Computed values

Task: estimate the r²SCAN+rVV10 result for a gain peak (mostly the antisymmetric deformation of CH3 bonded to C) in the infrared difference spectrum (after less before, reacting groups only, field normal to the surface, 20 cm-1 line width) of the step EtSH → SEt* + H* (EtSH dissociates at a bond to H) on bare tungsten (110) substrate (in-plane cell area of 1.1 nm²) (remark: such values missed their lab check in r2SCAN+rVV10; the product may have lower forms).
Answer: harmonic vibrational frequency 1478 cm^-1

Q: What does r²SCAN+rVV10 give for the band of the antisymmetric deformation of CH3 bonded to In (4 modes per cell) at the reacting site after the step Hf-O-H* + InMe3 → Hf-O-InMe2* + CH4 (earlier: HfCl4 binds at O-H and loses Cl as HCl, then H2O replaces the grafted group's Cl with OH, releasing HCl (three times)) on α-cristobalite SiO2(101) with 4.9 single silanols per nm² (1.6 nm² cell) (remark: such values missed their lab check in r2SCAN+rVV10; the product may have lower forms)?
A: The intensity-weighted average harmonic wavenumber is 1446 cm^-1 and the harmonic wavenumber ν̃ of the deuterated analogue (D instead of H) is 1047 cm^-1.

Task: estimate the GGA-PBEsol result for the band of the free N-H stretch of hydrogen-bonded NH2 bonded to Hf and Si (one mode per cell) at the reacting site after the step N-H* + Hf(NMe2)4 → N-Hf(NMe2)3* + HNMe2 on β-Si3N4(10-10) functionalized with NH2 at 4.5/nm² and NH at 4.5/nm² (in-plane cell area of 1.3 nm²) (remark: such values missed their lab check in r2SCAN+rVV10; the product may have lower forms).
Answer: harmonic vibrational frequency 3370 cm^-1

Q: What does rev-vdW-DF2 give for the band of the skeletal bend at N bonded to Al and two C (mixed with the motion of the slab's own bonds; Al-N stretch of N bonded to Al and two C; one mode per cell) at the reacting site after the step Hf(NMe2)4 → Hf(NMe2)3* + NMe2* on bare aluminum (111) substrate (in-plane cell area of 1.1 nm²) (remark: such values missed their lab check in r2SCAN+rVV10; the product may have lower forms)?
A: The harmonic vibrational frequency is 357 cm^-1.

Task: estimate the RPBE at r²SCAN's lattice result for the magnesium–scandium complex (MgSi–ScSi) in 4H-carborundum [P63mc] (4H polytype, charge -1, Cs symmetry, local vibrational mode: the highest of 3, mostly of atoms other than the defect's Mg, in a phonon gap) (remark: its lab check passed, but had no case like this; the ground state's spin is unsure).
Answer: harmonic frequency 697 cm^-1

Task: estimate the r²SCAN+rVV10 result for a loss peak (mostly the Si-H stretch of SiH bonded to three Si; the higher in wavenumber of 2 such) in the infrared difference spectrum (after less before, reacting groups only, field normal to the surface, 20 cm-1 line width) of the step SiCl4(g) → SiCl3* + Cl* (at two bonded surface atoms (bare Si and bare Si)) on otherwise H-covered Si(110) (1.3 nm² cell) (remark: the product may have lower forms).
Answer: harmonic vibrational frequency 2154 cm^-1

Q: What does r2SCAN meta-GGA give for the silver–sodium complex (AgCd–NaCd) in zinc-blende cadmium(II) telluride (charge 0, Cs symmetry, further mode above the host's phonon bands: the highest of 2, largest on a Cd with 3 Te as neighbours)?
A: The harmonic frequency is 172 cm^-1.

Task: estimate the GGA-PBEsol result for phosphorus incorporated on the selenium sublattice (PSe) in 2H-tungsten(IV) selenide (2H polytype, at the measured lattice, charge 0, C3v symmetry, local vibrational mode: the 2nd highest of 2, mainly a stretch of W-P, degenerate).
Answer: harmonic frequency 340 cm^-1

Q: What does PBEsol at r²SCAN's lattice give for the carbon–lithium complex (C_As–Li_i) in ZB gallium monoarsenide (charge 0, C3v symmetry, local vibrational mode: the highest of 4, mainly a stretch of Ga-C)?
A: The ω_harm (64-site cell, 1 k-point) is 519 cm^-1.

Q: What does r2SCAN meta-GGA give for the silicon–nitrogen complex (Si_Ga–N_i) in hexagonal gallium mononitride (charge +1, Cs symmetry, local vibrational mode: the highest of 11, mainly a stretch of N-N)?
A: The harmonic frequency is 1279 cm^-1, the harmonic wavenumber after ¹⁴N → ¹⁵N isotopic substitution at the defect N atom is 1255 cm^-1 and the ω_harm (¹⁴N → ¹⁵N at an N 1.35 Å from the defect N) is 1261 cm^-1.

Task: estimate the RPBE at r²SCAN's lattice result for interstitial N next to interstitial N in wurtzite AlN [P63mc] (charge +1, C1 symmetry, local vibrational mode: the 2nd highest of 3, shared by the defect's N and N).
Answer: harmonic frequency 1196 cm^-1

Q: What does r2SCAN meta-GGA give for the boron–fluorine complex (BMg–FO) in periclase (magnesium monoxide) (charge 0, Cs symmetry, local vibrational mode: the 2nd highest of 2, an asymmetric O-B-O stretch) (remark: its lab check passed, but had no case like this)?
A: The harmonic frequency is 831 cm^-1 and the harmonic vibrational frequency with the defect's ¹¹B replaced by ¹⁰B is 852 cm^-1.

Task: estimate the rev-vdW-DF2 result for the band of the bend of IrH bonded to 9 Ir (the lower in wavenumber of 2 such; 3 modes per cell) at the reacting site after the step H2 → H* + H* (H2 dissociates at a bond to H) on bare iridium (111) substrate (in-plane cell area of 1.0 nm²) (remark: such values missed their lab check in r2SCAN+rVV10; the product may have lower forms).
Answer: intensity-weighted average harmonic wavenumber 384 cm^-1

Q: What does r2SCAN meta-GGA give for interstitial C next to interstitial C in C [Fd-3m] (charge -1, C1 symmetry, further mode above the host's phonon bands: the highest of 3, largest on a C with 4 C as neighbours)?
A: The harmonic frequency is 1485 cm^-1.

Task: estimate the r2SCAN meta-GGA result for the aluminum–nitrogen complex (AlY–NO) in C-type yttrium sesquioxide (charge +3, C1 symmetry, local vibrational mode: the 2nd highest of 6) (remark: its lab check passed, but had no case like this).
Answer: harmonic frequency 765 cm^-1 and harmonic vibrational frequency with ¹⁸O substituted for ¹⁶O at an O site 1.76 Å from the defect Al atom 750 cm^-1

Task: estimate the RPBE at r²SCAN's lattice result for the carbon–fluorine complex (CO–FO) in cubic diindium trioxide (charge -1, C1 symmetry, local vibrational mode: the 2nd highest of 3) (remark: its lab check passed, but had no case like this; may lie within the host's longitudinal optical band).
Answer: harmonic frequency 658 cm^-1

Task: estimate the HSE06 at r²SCAN's lattice result for the lithium–silicon complex (LiZn–SiZn) in wurtzite zinc monoxide [P63mc] (charge +1, Cs symmetry, local vibrational mode: the 2nd highest of 8 found about its light atoms, mainly a stretch of O-Si) (remark: its lab check passed, but had no case like this; further local modes may be missing).
Answer: harmonic frequency 837 cm^-1

Task: estimate the r²SCAN+rVV10 result for the band of the antisymmetric Mo-Cl stretch of Cl bonded to Cu and Mo (one mode per cell) at the reacting site after the step MoO2Cl2 → MoOCl2* + O* on bare Cu(111) (0.9 nm² cell) (remark: such values missed their lab check in r2SCAN+rVV10; the product may have lower forms).
Answer: harmonic vibrational frequency 366 cm^-1

Task: estimate the r²SCAN+rVV10 result for a gain peak (mostly the C-H stretch of CH3 bonded to N; the 3rd highest in wavenumber of 3 such) in the infrared difference spectrum (after less before, reacting groups only, field normal to the surface, 20 cm-1 line width) of the step Ti(NMe2)4 → Ti(NMe2)3* + NMe2* on (2×2)-O/Ru(0001), 0.25 ML in hcp hollow sites (in-plane cell area of 1.0 nm²) (remark: such values missed their lab check in r2SCAN+rVV10; the product may have lower forms).
Answer: harmonic vibrational frequency 2631 cm^-1

Task: estimate the PBEsol at r²SCAN's lattice result for the tantalum–hydrogen complex (Ta_Hf–H_i) in ferroelectric orthorhombic hafnium(IV) oxide (charge 0, C1 symmetry, local vibrational mode: the highest of 3, mainly a stretch of Ta-H).
Answer: harmonic frequency 1726 cm^-1

Task: estimate the r²SCAN+rVV10 result for the band of the antisymmetric C-H stretch of CH3 bonded to C (mixed with the antisymmetric C-H stretch of CH2 bonded to C and Zn; 3 modes per cell) at the reacting site after the step O-H* + ZnEt2 → O-ZnEt* + C2H6 on amorphous InGaZnO4 with a surface OH density of 6.9 nm⁻² (in-plane cell area of 1.2 nm²) (remark: such values missed their lab check in r2SCAN+rVV10; one small patch, and a learned potential made the glass; noisy force constants; the product may have lower forms).
Answer: intensity-weighted average harmonic wavenumber 3063 cm^-1, Morse-estimated fundamental ν01 2930 cm^-1 and harmonic wavenumber ν̃ of the deuterated analogue (D instead of H) 2267 cm^-1

Task: estimate the PBEsol at r²SCAN's lattice result for the silicon–vacancy complex (SiZr–VZr) in m-zirconium(IV) oxide (charge -4, C1 symmetry, local vibrational mode: the highest of 3, mainly a stretch of O-Si) (remark: its lab check passed, but had no case like this).
Answer: harmonic frequency 1052 cm^-1

Task: estimate the GGA-PBEsol result for the band of the Ru-C stretch of CH bonded to two C and Ru (mixed with the skeletal bend at CH bonded to two C and Ru; the lower in wavenumber of 2 such; one mode per cell) at the reacting site after the step Ru(chd)(CO)3 → Ru(chd)(CO)2* + CO (chd = 1,3-cyclohexadiene) on (0001)-oriented α-Al2O3 with a hydroxylated surface (15.3 bridging OH sites/nm²) (in-plane cell area of 1.4 nm²) (remark: such values missed their lab check in r2SCAN+rVV10; the product may have lower forms).
Answer: harmonic vibrational frequency 388 cm^-1

Q: What does GGA-PBEsol give for the band of the symmetric Ru-C stretch of CH bonded to two C and Ru (one mode per cell) at the reacting site after the step RuCp2 → Ru(C5H5)* + C5H5* on bare rhodium (111) substrate (in-plane cell area of 1.0 nm²) (remark: such values missed their lab check in r2SCAN+rVV10; the product may have lower forms)?
A: The harmonic vibrational frequency is 325 cm^-1.